DFT results

Calculations on Sn₃(P₂O₇)₂ [P1̄, #2] with r2SCAN+rVV10 yield a bulk modulus B_0 of 47 GPa.
With r2SCAN+U, we obtain for Ag₂CuMnO₄ [P2/m, #10] a bulk modulus B_0 of 139 GPa.
With r2SCAN+rVV10, we obtain for GeIr₂Se₅ [P2/m, #10] a bulk modulus B_0 of 54 GPa.
With r2SCAN, we obtain for KNaSi2O5 [P21/c] a bulk modulus B_0 of 45 GPa.
Calculations on Ca2Ga3Al5 [P-4m2] with r2SCAN yield a bulk modulus B_0 of 62 GPa.
With r2SCAN, we obtain for RhGa5 [I4/mcm] a bulk modulus B_0 of 97 GPa.
With r2SCAN, we obtain for SmPS₄ [I4₁/acd, #142] a bulk modulus B_0 of 42 GPa.
Calculations on C₁₈H₃₀CdN₄O₆S₂ [P1̄, #2] with r2SCAN+rVV10 yield a bulk modulus B_0 of 17 GPa.